Calculated properties

When an O atom (bonded to 1 In, 1 Ga and 2 Zn at 1.90 to 2.17 Å) in amorphous InGaZnO4 of low density (4.75 g/cm³) (defect-free, quenched sample 8) is calculated with r2SCAN with semicore states (remark: such values missed their lab check; a learned potential made the glass; the sign means little, as η is near 1), the ¹⁷O quadrupolar coupling constant C_Q is -2.26 MHz.